{"formula": "melt-quenched amorphous InGaZnO4 (quench rate 3 K/ps)", "case": "O atom (of a hydroxyl; neighbours Ga at 1.88 Å (which has 4 O), In at 2.18 Å (6 O); H at 0.997 Å; 1.0 Å from the defect) at interstitial H (charge +1; as a hydroxyl; nearest metals Ga at 2.3 Å, In at 2.5 Å, In at 2.8 Å, In at 3.1 Å and Zn at 3.2 Å)", "xc": "r2SCAN meta-GGA", "remark": "not checked against measurements; a learned potential made the glass; without the cell's charged background, about 0.2 eV higher per unit of positive charge; with the core hole its sign may differ", "O 1s XPS binding energy shift (initial-state approximation) referenced to the mean of all O sites in the defect-free film [eV]": 0.58, "initial-state O 1s core-level shift (CLS) from the same atom's binding energy in the pristine structure [eV]": 0.68}